Calculated properties

At the r²SCAN level, decohesion at a (100) layer of niobium atoms substituting for titanium in TiN (#225) (2.79 Nb per nm² or 1 per 4 primitive cells of the plane, neutral cell, cut between atomic planes 2.12 Å apart, with Ti and N outermost on both sides) (remark: not checked against measurements) shows a change in the rigid work of separation per Nb atom (from the pure crystal's) of 0.01 eV, a peak traction (in rigid separation) of 32.5 GPa and a relative change in the peak traction (from the pure crystal's) of 1.4 %. At the r2SCAN+rVV10 level, sodium- and boron-codoped wurtzite ZnO, with 16.7% and 16.7% of cation sites occupied, respectively (stress-free, one quasi-random Zn32Na8B8O48 cell, lowest unconstrained path found for polarization reversal in 48 formula units) shows a volume per cation site (at the transition state) of 23.26 Å³, a c/a ratio (at the transition state) of 1.560 and a calculated band gap (at the transition state) of 1.59 eV. According to r²SCAN, a Zn atom (bonded to 5 O; 3.22 Å from the defect) at interstitial H (charge -1; as a hydroxyl; nearest metals Ga at 2.2 Å, Zn at 2.3 Å, In at 2.4 Å, In at 3.0 Å and In at 3.0 Å) in amorphous In-Ga-Zn-O (In:Ga:Zn = 2:1:1) (remark: not checked against measurements; a learned potential made the glass; it may ionize in a larger cell; metals trap two of the electrons, and in HSE06 such forms are almost never as stable as charge +1; without the cell's charged background, about 0.2 eV higher per unit of positive charge; with the core hole its sign may differ) has an initial-state Zn 1s binding-energy shift (relative to its element's mean in the defect-free film) of -0.32 eV and an initial-state Zn 1s binding-energy shift (relative to the same atom without the defect) of 0.09 eV. At the r²SCAN level, a pair made of the O vacancy and a Lu atom occupying a Hf lattice site (V_O–Lu_Hf) in m-HfO2 (charge +1, on the O site with 3 Hf at 2.04 to 2.14 Å, atom: Lu with 6 O at 2.13 to 2.27 Å, part of the defect) shows a Bader charge of Lu (ground state) of 2.17 e. At the LDA on r2SCAN+rVV10 geometries level, a free-standing (100) film of 7 cation layers cut from rock salt (Fm-3m) MgO (3×3 cell, bare, doped with 1 Be for Mg per 79 Å² cell, dopants in the outermost cation layer) (remark: not checked against measurements) shows a solution energy (taking up wurtzite BeO and giving off rock-salt MgO) of 1.516 eV per Be and a change on doping in the vacuum-level step (face near the dopants minus far face) of 0.26 eV. At the r2SCAN ΔSCF on r2SCAN+rVV10 geometries level, an O atom (in C12H10Co2O6; bonded to C; 4.1 Å above the adsorbate-free surface's top heavy atom) of reacted dicobalt hexacarbonyl tert-butylacetylene (rearranged) on bare AlN(10-10) (coverage 0.59 per nm²) (remark: not checked against measurements; other products may be lower; less sure, as electrons probably drifted into a level that the hole pulls down) shows a core-level O 1s binding-energy shift (relative to O bonded to C in gaseous CCTBA) of -0.62 eV and a final-state (screening) part of the O 1s shift (relative to O bonded to C in gaseous CCTBA) of -1.00 eV. According to HISS, the W interstitial (W_i) in ZB GaAs (net spin 3 μB at charge +3 and 2 μB at charge +2) (remark: such barriers missed their lab check, and real ones can be far lower) has a classical capture barrier from the configuration-coordinate curves (hole capture at charge +2) of 0.00 eV and a Marcus capture barrier (hole capture at charge +2) of 0.00 eV. According to optB88-vdW//rev-vdW-DF2, atomic C adsorbed on Ir(111) precovered with 5.8 N per nm² (1.03 nm² cell) (remark: the same calculation in rev-vdW-DF2 missed its lab check on clean surfaces) has a formation energy (against CH4(g) and H2(g)) of 2.54 eV and a change in adsorption energy from the clean surface (positive if weaker) of 1.08 eV. At the r2SCAN+rVV10 level, the etch step *In + *AsH2 + HBr(g) → *In-Br + AsH3(g) (HBr turning AsH2 into AsH3; once the site has reacted with 2 HBr) on bare InAs(110) (1.57 nm² cell) shows a change in the cell's outward dipole (after the step, with any gaseous product gone, from the surface before the step) of 0.00 e Å. According to LAK on r2SCAN geometries, an O atom (bonded to 1 In and 2 Ga; 3.35 Å from the defect) at an O vacancy holding one H (charge -1; as H on metal; the missing O was bonded to 3 Ga; nearest metals Ga at 1.7 Å, Ga at 1.8 Å, Ga at 2.2 Å, In at 3.2 Å and Ga at 3.4 Å) in a-InGaO (In:Ga = 1:5) (remark: such values missed their lab check; a learned potential made the glass; metals trap two of the electrons, and in HSE06 such forms are almost never as stable as charge +1) has a quadrupole coupling C_Q of ¹⁷O of 5.66 MHz. At the r²SCAN level, the Br interstitial (Br_i) in TiAl (#123) (under 1 bar of Br2, if no compound forms) (remark: not checked against measurements; run without spin, though r2SCAN would give the crystal moments) shows a log10 of the solubility in Br atoms per host atom (100 °C) of -58.7, a log10 of the solubility in Br atoms per host atom (400 °C) of -34.8 and a log10 of the solubility in Br atoms per host atom (800 °C) of -23.7. According to HSE06-D3(BJ)//r2SCAN+rVV10, the etch step (*N)ZrF3 + HF(g) + H2O(g) → *NH + H2O(g) + ZrF4(g) (HF breaking the last Zr-N back bond, with H2O as the proton's relay; once the site has reacted with 2 HF; Zr in place of the reacting Si atom; the site also has a dative bond to *NH2) on β-Si3N4(0001) with NH2 and NH coverages of 6.0 and 6.0 nm⁻² (1.50 nm² cell) has a calculated gap of the thin slab with its surface states (before the step) of 4.67 eV, a highest occupied level of the slab (before the step, relative to vacuum) of -5.69 eV, a lowest unoccupied level of the slab (before the step, relative to vacuum) of -1.01 eV, a calculated gap of the thin slab with its surface states (after the step, with any gaseous product gone) of 4.17 eV, a highest occupied level of the slab (after the step, with any gaseous product gone, relative to vacuum) of -4.90 eV and a lowest unoccupied level of the slab (after the step, with any gaseous product gone, relative to vacuum) of -0.73 eV. At the r2SCAN+rVV10 level, a single H atom on suspended graphene containing a 21.8° pentagon-heptagon tilt grain boundary (remark: barely checked against measurements) shows a binding energy (at its deepest site, against the free atom, positive if bound) of 1.63 eV, an energy relative to ½ H2 (at its deepest site) of 0.69 eV and an energy relative to an adatom on the pristine sheet (at its deepest site) of -0.78 eV. At the LAK on r2SCAN geometries level, a Ga atom (bonded to 5 O; 2.48 Å from the defect) at an O vacancy (charge +2; the missing O was bonded to 3 Ga; nearest metals Ga at 2.2 Å, Ga at 2.5 Å, Ga at 2.5 Å, Ga at 3.0 Å and Ga at 3.6 Å) in amorphous Ga2O3 (a-Ga2O3) (remark: such values missed their lab check; a learned potential made the glass; the sign means little, as η is near 1) shows a quadrupole coupling C_Q of ⁷¹Ga of 12.4 MHz. According to PBEsol ΔSCF on HSE06 geometries, a C atom (bonded to 1 P at 1.92 Å and 3 Si at 1.92 to 1.95 Å; bonded to the added P; 1.2 Å into the 4H-SiC from the interface at the Si face (0001) of 4H-SiC) at a Si dangling bond (backed by three C) with P in place of the Si (charge 0; 0.5 Å into the 4H-SiC from the interface at the Si face (0001) of 4H-SiC) in a stack of SiO2 on the polar faces of 4H-SiC (model 3) (remark: atoms' shifts narrowly missed their lab check; one small model of the interface) has a core-level C 1s binding-energy shift (relative to the mean line inside the 4H-SiC without the defect) of 0.67 eV, an initial-state part of the C 1s shift (relative to the mean line inside the 4H-SiC without the defect) of 0.75 eV and a final-state (screening) part of the C 1s shift (relative to the mean line inside the 4H-SiC without the defect) of -0.08 eV. According to HSE06 (relaxed in HSE06) + transition-state theory with r2SCAN prefactors, an O vacancy with one H inside, in amorphous InSiO (cation ratio In:Si = 14:1) (mean over sites) (remark: a learned potential made the glass; not checked against measurements; in r2SCAN it would probably ionise first at some sites) has a log10 of the lowest-barrier hop's rate per second (charge +1, from H on metal to a hydroxyl, at 100 °C) of -0.1, a log10 of the lowest-barrier hop's rate per second (charge +1, from H on metal to a hydroxyl, at 250 °C) of 3.7 and a log10 of the lowest-barrier hop's rate per second (charge +1, from H on metal to a hydroxyl, at 400 °C) of 5.8.